{"formula": "ZrHfO₄", "sg": "No. 119", "xc": "GGA-PBEsol", "elastic constant C33 [GPa]": 226.8, "elastic constant C44 [GPa]": 22.25, "Poisson's ratio (Hill average)": 0.393, "longitudinal speed of sound in a polycrystal [km/s]": 6.136, "transverse speed of sound in a polycrystal [km/s]": 2.572, "elastic Debye temperature [K]": 359.4}
{"formula": "MgCdSe₂", "sg": "No. 156", "xc": "vdW-DF2", "elastic constant C33 [GPa]": 71.12, "elastic constant C44 [GPa]": 13.62}